optB88-vdW//rev-vdW-DF2 predicts that RhCl(CO)2* → RhCl(CO)* + CO* on the (110) face of RhAl, Al/Rh-terminated, with 5.9 Cl nm⁻² preadsorbed (surface cell area 1.01 nm²) (remark: the same calculation in rev-vdW-DF2 missed its lab check on clean surfaces' barriers) has an ETS − E(gas-phase reactant) of -1.48 eV and a TS energy shift, covered minus clean surface, gas-referenced of 1.63 eV.